DFT results

At the r²SCAN level, CdZn4Se4S (Imm2) (remark: without LO-TO splitting) shows a highest-frequency Γ mode without LO–TO splitting of 313 cm-1.

At the r2SCAN+rVV10 level, monoclinic InTeSe (P2_1/c) (remark: without LO-TO splitting) shows a highest-frequency Γ mode without LO–TO splitting of 198 cm-1.

At the r²SCAN level, monoclinic double perovskite Sr2HoNbO6 (remark: without LO-TO splitting) shows a highest-frequency Γ mode without LO–TO splitting of 788 cm-1.

According to r²SCAN, orthorhombic TaO2 (Pbca) (remark: without LO-TO splitting) has a highest-frequency Γ mode without LO–TO splitting of 790 cm-1.

According to r²SCAN, tetragonal Ca4SbPO (I4mm) (remark: without LO-TO splitting) has a highest-frequency Γ mode without LO–TO splitting of 394 cm-1.

According to r2SCAN+rVV10, monoclinic Ba2Mg2As3 (C2/m) (remark: without LO-TO splitting) has a highest-frequency Γ mode without LO–TO splitting of 310 cm-1.

At the r²SCAN level, orthorhombic MgHfO3 (Pnma) (remark: has imaginary modes; without LO-TO splitting) shows a highest-frequency Γ mode without LO–TO splitting of 769 cm-1.

According to r²SCAN, cubic SrZr3O4F6 (Fm-3m) (remark: without LO-TO splitting) has a highest-frequency Γ mode without LO–TO splitting of 674 cm-1.